We ran TM on the (010) surface plane of Cu2 Hg1 In2 S5 (Cm) (7.9 Å thick) and found that its calculated bandgap energy is 0.70 eV.
When Si_Sn in Gd3 O1 Sn1 (C222) (sublattice concentration 1/6) is calculated with DFT-PBEsol, the DOS near EF (about ±0.4 eV) is 1.325 states/eV per atom, the spin polarization near the Fermi level is 1.10 %, the net spin magnetization integrated over the cell is 0.188 μB and the largest single-site spin moment (m_max) is 6.908 μB.
When Al3B5N5P3 (Cm) is calculated with DFT (LDA), the hole effective mass mh* harmonically averaged over directions is 0.491 m0.
We ran DFT-r2SCAN on Ga_Fe (q = 0) in Fe4 Ga3 V1 (I4/mmm) (relative to the pure elements, supercell of 32 atoms) (remark: doubtful: it relaxed to a cell whose proportions differ from the given one's by over 8%) and found that its energy of formation is 0.57 eV.
We ran DFT-r2SCAN on Si_Al in Al1 V7 (R3̄m) (sublattice concentration 1/4) and found that its a is 8.481 Å, its lattice parameter c is 10.33 Å, its average distance from the impurity site to the 14 nearest atoms is 2.769 Å and its relative change in mean atomic volume is -0.757 %.
When V_Ge (q = 0) (site 6 of 7) in Ge7 Si5 (Pm) (24-atom host supercell, Si-rich regime) is calculated with DFT-PBEsol, the energy of formation is 3.28 eV.
We ran MS1 on a neutral Si interstitial in Sn6Ge7Si3 (Pm) (32-atom cell, from the pure elements) (remark: doubtful: it includes the strain energy of another functional's geometry) and found that its energy of formation is 2.11 eV.
We ran DFT (LDA) on V_Li (q = 0) in Heusler LiRhGa₂ (relative to the pure elements, supercell of 64 atoms) (remark: doubtful: it includes the strain energy of another functional's geometry) and found that its energy of formation is 0.83 eV.
When the (0001) surface plane of Au3 Pd1 (P6₃/mmc) (9.4 Å thick) is calculated with DFT-HSE06, the calculated bandgap energy is 0.00 eV.
When As3 Ga3 In1 Sb1 (R3m) is calculated with r²SCAN+D3(BJ)-ATM, the DOS near EF (about ±0.4 eV) is 0.069 states/eV per atom.
When Fe_Ru in K1 O3 Ru1 (R3̄m) (sublattice concentration 1/8) is calculated with DFT-r2SCAN (remark: doubtful), the substitutional energy is -0.40 eV.
When As_S (site 1 of 4) in S4 Se4 Sn1 W3 (Pm) (sublattice concentration 1/8) is calculated with PET-OMAD-S (machine-learned potential) (remark: doubtful: it includes the strain energy of another functional's geometry), the substitutional energy is 1.53 eV.
We ran M11 on K8Au2TeCl5 (Cmmm) (far pair) and found that its net spin magnetization integrated over the cell is 2 μB and its largest single-site spin moment (m_max) is 0.559 μB.
When C1 Cl1 La1 N2 (P2₁/m) is calculated with DFT-PBEsol, the compression modulus is 84 GPa.
We ran DFT-r2SCAN on W substituting for Mo in A15 Mo3Ge (Pm-3n) (1 in 24) and found that its a is 4.936 Å, its average distance from the impurity site to the 14 nearest atoms is 2.867 Å and its relative change in mean atomic volume is 0.078 %.
We ran vdW-DF-cx on C_N (q = 0) in C3 N1 Nb6 (R3) (relative to the pure elements, supercell of 40 atoms) (remark: doubtful: it includes the strain energy of another functional's geometry) and found that its energy of formation is 1.82 eV.
We ran r²SCAN+rVV10 on Te_Hg in wurtzite-stannite Cu₂HgSiS₄ (sublattice concentration 1/4) and found that its substitutional energy is 2.15 eV.
When La1 Mn2 N1 Si1 (Cmcm) is calculated with PET-OMat-S (machine-learned potential) (remark: not the ground state), the formation enthalpy is -0.78 eV/atom.
We ran N12 on the (010) surface plane of Bi3 Sb1 Se6 (P2₁/m) (4.1 Å thick) and found that its E_vac − E_VBM is 4.96 eV.
We ran DFT-PBEsol on the (110) surface of MgAu7Al2 (I4/mmm) (6.4 Å film) and found that its surface formation energy is 1.08 J m⁻².
When Al_Co (q = 0) (site 2 of 2) in Al1 Co6 Ta1 (P6̄m2) (relative to the pure elements, supercell of 24 atoms) is calculated with DFT (LDA) (remark: doubtful: it includes the strain energy of another functional's geometry), the energy of formation is -1.08 eV.
When a film with its surfaces parallel to the (112̄0) planes of Au1 Fe1 Pt2 (approx. thickness 8 Å, Cu instead of the outermost Au) is calculated with DFT (LDA), the work function Φ is 4.93 eV.
We ran DFT-PBEsol on Mn3RuIn4Sn4 (P4) and found that its DOS near EF (about ±0.4 eV) is 0.585 states/eV per atom, its spin polarization near the Fermi level is -18.91 %, its largest single-site spin moment (m_max) is 2.855 μB and its ΔH_mix relative to RuInSn (P4/mbm) and MnInSn (P4/mbm) is -18.56 meV/atom.
When Pt2 Sn1 (I4/mmm) is calculated with DFT-r2SCAN, the DOS near EF (about ±0.4 eV) is 0.338 states/eV per atom.